Task: estimate the r²SCAN+rVV10 result for the reaction [C2H6N]* + MoO2Cl2 → Cl* + [C2H6N]MoO2Cl at a full inhibitor layer of (dimethylamino)trimethylsilane (bound by SiMe3(NMe2) → SiC3H9* + C2H6N*; 0.7 per nm²) on dried a-SiO₂ with strained, exposed Si sites and 1.4 free OH/nm² (lateral cell area: 1.45 nm²) (remark: one patch of a glass that a learned potential made; the slab has a lower form).
Answer: partial charge of the reacting Si atom at the transition state from Bader analysis 3.24 e, partial charge of the reacting N atom at the transition state from Bader analysis -1.17 e, partial charge of the reacting Mo atom at the transition state from Bader analysis 2.48 e and partial charge of the reacting Cl atom at the transition state from Bader analysis -0.74 e

Task: estimate the r²SCAN+rVV10 result for the reaction Mo(CO)6 → MoC6O6(NH2)* (in which the surface's Si-N bond parts, with what it took from the surface in brackets) at a full inhibitor layer of HCOOH (bound by HCOOH + NH2* → CHO2* + NH3; 4.3 per nm²), less one molecule per cell, on amorphous Si₃N₄ film surface with NH₂ and NH site densities of 4.3 and 4.3 nm⁻², respectively (lateral cell area: 1.16 nm²) (remark: an unconfirmed saddle; one patch of a glass that a learned potential made; the slab has a lower form).
Answer: partial charge of the reacting Si atom at the transition state from Bader analysis 3.18 e, partial charge of the reacting N atom at the transition state from Bader analysis -1.72 e, partial charge of the reacting C atom at the transition state from Bader analysis 0.92 e and partial charge of the reacting O atom at the transition state from Bader analysis -1.30 e